DFT results

a-SiO<sub>2</sub> with a surface OH coverage of 4.1 per nm², MoF6 adsorbed on a full inhibitor layer of acetylacetone (enol) (bound by Hacac → C5H7O2* + H*; 0.7 per nm²), in-plane cell area 1.45 nm², pressure of the gas 10 Pa; transition-state theory on r²SCAN+rVV10 (remark: not checked against measurements; one patch of a glass that a learned potential made; the slab has a lower form; with estimated vibrations); log10 of the fractional coverage of physisorbed or chemisorbed intact molecules in equilibrium with the gas at 400 °C, not counting reactions: -6.8